Calculated properties

ordered InSe0.5S0.5 (space group R3m)
functional: MACE-MPA-0+D3(BJ) (machine-learned potential)
mean atomic volume: 28.7 Å3/atom

ZrSiC2 (space group P63mc), (11-20) slab, 8.2 Å thick film
functional: HSE06@PBE
VBM depth below vacuum: 4.02 eV